Simulation summary

We ran r²SCAN + SOC + Boltzmann transport with a constant mean free path on Mg3 Pt1 (P6₃cm) (r2SCAN structure) (remark: not checked against measurements) and found that its transverse Lorentz-force magnetoresistance Δρ/ρ (mean over three axes, B × MFP = 100 T nm) is 8.6 %, its transverse Lorentz-force magnetoresistance Δρ/ρ (mean over three axes, B × MFP = 1000 T nm) is 140 %, its longitudinal orbital MR (three-axis average, field × mean free path = 100 T nm) is 3.1 % and its longitudinal orbital MR (three-axis average, field × mean free path = 1000 T nm) is 37 %.